First-principles data

1. Au$_{4}$N$_{3}$F$_{3}$ in C2: optB88-vdW (remark: doubtful: it includes the strain energy of another functional's geometry) E$_{form}$ 0.29 eV per atom
2. CuSc$_{2}$S$_{3}$Se in P$\bar{6}$m2, -0.75% strain applied along the [11$\bar{2}$0] axis: DFT (LDA) calculated band gap 0.00 eV